Calculated properties

A Ga atom (bonded to 5 O; 3.97 Å from the defect) at interstitial H (charge -1; as H on metal; nearest metals Zn at 1.6 Å, Zn at 1.8 Å, Zn at 2.9 Å, In at 3.3 Å and Ga at 3.5 Å) in amorphous In-Ga-Zn oxide (In:Ga:Zn = 1:2:1) was studied in HSE06 on r²SCAN geometries (remark: such values missed their lab check; a learned potential made the glass; usually not the lowest form at this charge; includes a lasting rearrangement of the glass), where its quadrupole coupling C_Q of ⁷¹Ga equals -21.0 MHz.